Mg4MnPd5 (P4/mmm), (110) surface, 4.3 Å film by HSE (remark: not the ground state) -> calculated band gap 0.0 eV
(100) AlB2As3 surface (I-4m2, tetragonal), 7.1 Å thick by HSE12s (remark: doubtful: it includes the strain energy of another functional's geometry) -> surface energy 1.1 J/m²
(110) rock salt ruthenium monohydride surface, 8.4 Å thick by r²SCAN -> distance between the film's outermost nuclei 7.037 Å, shortest distance between two atoms 1.890 Å
LiBa5Nb4O15 (R-3m, rhombohedral), neutral oxygen vacancy (V(O)) (site 3 of 3), calculated in a cell of 25 atoms by r²SCAN -> density of states within about 0.4 eV of the Fermi level 0.212 states/eV per atom